Simulation summary

At the DFT (r2SCAN) level, Se incorporated on the Cl sublattice (next to 2 Cd) in K$_{2}$CdCl$_{4}$ in C2/m, No. 12 (substituted fraction x = 1/16) shows a total spin moment per cell of 1 μB and a maximum site-projected spin moment of 0.653 μB.
According to MS1, Gd$_{6}$AsO$_{8}$ in P3, No. 143 (pair arrangement: intermediate) (remark: doubtful) has a total spin moment per cell of 82.76 μB and a maximum site-projected spin moment of 6.828 μB.
At the WC level, Re incorporated on the Si sublattice in zircon-type hafnium orthosilicate (with 25% rhenium) shows a total spin moment per cell of 3 μB and a maximum site-projected spin moment of 1.974 μB.
According to DFT (LDA), Pb incorporated on the Al sublattice in 2H delafossite cuprous aluminate (with 12.5% lead) (remark: doubtful) has a total spin moment per cell of 0.054 μB and a maximum site-projected spin moment of 0.012 μB.
At the r2SCAN+rVV10 level, Fe incorporated on the Si sublattice in chalcopyrite magnesium silicon arsenide in I$\bar{4}$2d, No. 122 (substituted fraction x = 1/8) shows a total spin moment per cell of 4 μB and a maximum site-projected spin moment of 3.330 μB.
According to r2SCAN-L, Hg incorporated on the Ga sublattice in TiCoPdGa in F$\bar{4}$3m, No. 216 (substituted fraction x = 1/8) (remark: doubtful: the cells may be in different spin or electronic states, so their differences needn't come from the stated change) has a total spin moment per cell of 13.67 μB.
At the DFT (PBEsol) level, Zn substituting for Al (site 2 of 2) in Ga3Al4N7 in R-3m (6.25% Zn) (remark: doubtful) shows a total spin moment per cell of 0.375 μB and a maximum site-projected spin moment of 0.061 μB.
According to DFT (LDA), Co incorporated on the Fe sublattice in LiSr$_{2}$Fe$_{2}$N$_{3}$ in C2/c, No. 15 (substituted fraction x = 1/8) has a total spin moment per cell of 1.065 μB and a maximum site-projected spin moment of 2.114 μB.
At the DFT (PBEsol) level, a neutral missing Si atom (next to 4 Si) in GeSi$_{2}$ in P6$_{3}$/mmc, No. 194 (supercell of 36 atoms) (remark: doubtful) shows a total spin moment per cell of 0.384 μB and a maximum site-projected spin moment of 0.039 μB.
According to MVS, Ge incorporated on the N sublattice in CaMg$_{2}$N$_{2}$ (calcium magnesium nitride) in P$\bar{3}$m1, No. 164 (substituted fraction x = 1/18) has a total spin moment per cell of 0.993 μB and a maximum site-projected spin moment of 0.254 μB.
According to DFT (r2SCAN), C incorporated on the Ga sublattice in Ga$_{2}$S$_{2}$Te in I4$_{1}$md, No. 109 (substituted fraction x = 1/16) has a total spin moment per cell of 1 μB and a maximum site-projected spin moment of 0.281 μB.
At the hybrid DFT (HSE06) level, Ga incorporated on the Ti sublattice in ordered inverse spinel zinc orthotitanate (substituted fraction x = 1/4) (remark: doubtful) shows a total spin moment per cell of 1 μB.
According to DFT (r2SCAN), Ge substituting for P in LaPS in Pnma (1 in 8) (remark: doubtful: the moment doesn't fit the electron count, so bands are partly filled on this k-mesh) has a total spin moment per cell of 0.875 μB and a maximum site-projected spin moment of 0.158 μB.
According to SCAN+rVV10, a neutral missing Ba atom (site 2 of 2) in Ba$_{3}$HfTi$_{2}$O$_{9}$ in P$\bar{3}$m1, No. 164 (supercell of 30 atoms) has a total spin moment per cell of 1.999 μB and a maximum site-projected spin moment of 0.203 μB.
At the r2SCAN+D3(BJ) level, Se incorporated on the I sublattice (site 3 of 3) in LuSbI$_{6}$ in C2, No. 5 (substituted fraction x = 1/24) shows a total spin moment per cell of 1 μB and a maximum site-projected spin moment of 0.515 μB.
According to DFT (PBEsol), Ba incorporated on the Cs sublattice in CsFeF$_{4}$ in Pbcm, No. 57 (substituted fraction x = 1/4) (remark: not the ground state) has a total spin moment per cell of 19 μB and a maximum site-projected spin moment of 3.890 μB.
At the DFT (PBEsol) level, Ti incorporated on the W sublattice in h-tungsten(VI) oxide in P6/mmm, No. 191 (with 11.1% titanium) (remark: doubtful) shows a total spin moment per cell of 0.213 μB and a maximum site-projected spin moment of 0.020 μB.
At the r2SCAN+D3(BJ) level, Si substituting for Al (site 4 of 4) in InAl2PAs2 in P3m1 (1 in 16) (remark: doubtful: the moment doesn't fit the electron count, so bands are partly filled on this k-mesh) shows a total spin moment per cell of 0.556 μB and a maximum site-projected spin moment of 0.101 μB.
According to DFT (r2SCAN), a neutral Mn-on-Ni antisite defect (site 2 of 3) in MnFe$_{5}$Pd$_{3}$Ni$_{3}$ in Cm, No. 8 (supercell of 36 atoms) (remark: doubtful) has a total spin moment per cell of 68.58 μB.
According to DFT (r2SCAN), a neutral missing P atom (next to 1 Al and 3 In) in In$_{2}$AlP$_{3}$ in C222, No. 21 (supercell of 24 atoms) (remark: doubtful: the moment doesn't fit the electron count, so bands are partly filled on this k-mesh) has a total spin moment per cell of 0.776 μB and a maximum site-projected spin moment of 0.087 μB.
According to SCAN+rVV10, a neutral Y vacancy in Na2YScSe4 in P2/m (32-atom cell) has a total spin moment per cell of 2.993 μB and a maximum site-projected spin moment of 0.341 μB.
At the vdW-DF2 level, Ir incorporated on the Ta sublattice in wolframite-type gallium tantalate (substituted fraction x = 1/4) shows a total spin moment per cell of 2 μB and a maximum site-projected spin moment of 0.992 μB.
At the TASK level, N incorporated on the O sublattice in HoOH in F$\bar{4}$3m, No. 216 (with 12.5% nitrogen) shows a total spin moment per cell of 33 μB and a maximum site-projected spin moment of 3.959 μB.
At the DFT (r2SCAN) level, Sb incorporated on the Si sublattice in Gd$_{2}$Si$_{2}$O$_{7}$ (gadolinium pyrosilicate) in C2/m, No. 12 (substituted fraction x = 1/6) shows a total spin moment per cell of 43 μB and a maximum site-projected spin moment of 6.928 μB.